{"formula": "rhombohedral V2O3", "experiment": "longitudinal speed of sound = 7.517 km/s (α-Al2O3 type (trigonal), single crystal, 273 K, Hill average, ultrasonic pulse), transverse speed of sound = 4.058 km/s (α-Al2O3 type (trigonal), single crystal, 273 K, Hill average, ultrasonic pulse), Debye temperature = 621.3 K (α-Al2O3 type (trigonal), single crystal, 273 K, from elastic constants, from Hill average moduli, ultrasonic pulse)", "xc": "BLYP", "longitudinal sound speed c_l [km s⁻¹]": 8.10, "v_T [km s⁻¹]": 4.39, "Debye characteristic temperature [K]": 668}
{"formula": "B1 PbTe", "experiment": "longitudinal speed of sound = 2910 m/s (rock-salt, ultrasonic), transverse speed of sound = 1559 m/s, Debye temperature = 136 K (from elastic constants, ultrasonic wave velocity)", "xc": "revPBE+D3", "longitudinal sound speed c_l [km s⁻¹]": 3.10, "v_T [km s⁻¹]": 1.81, "Debye characteristic temperature [K]": 173}
{"formula": "Cr", "sg": "Im-3m", "experiment": "longitudinal speed of sound = 6.65 km/s (polycrystal, 293 K), transverse speed of sound = 3.992 km/s (298 K, quasi-isotropic), Debye temperature = 630 K (bcc)", "xc": "vdW-DF-cx", "longitudinal sound speed c_l [km s⁻¹]": 7.27, "v_T [km s⁻¹]": 4.18, "Debye characteristic temperature [K]": 610}
{"formula": "EuAuSb", "sg": "P63/mmc, no. 194", "xc": "revPBE+D3", "longitudinal sound speed c_l [km s⁻¹]": 3.14, "v_T [km s⁻¹]": 1.78, "Debye characteristic temperature [K]": 199}